Computed values

rev-vdW-DF2 gives SiI3/ScSi(010) (Sc/Si-terminated, axis convention c < a < b) (remark: the program warned about an electronic state; some starts fell apart, so it may be short-lived) a shortest bond from adsorbate I to surface Sc of 2.91 Å, a shortest bond from adsorbate Si to surface Sc of 2.69 Å and a longest I-Si bond length within the adsorbate of 2.81 Å. rev-vdW-DF2 predicts that CH3I adsorbed on the Al/Sc termination of Al3Sc(111) has a shortest bond from adsorbate I to surface Sc of 2.95 Å, a C-H bond length within the adsorbate of 1.09 Å and a C-I bond length within the adsorbate of 2.19 Å.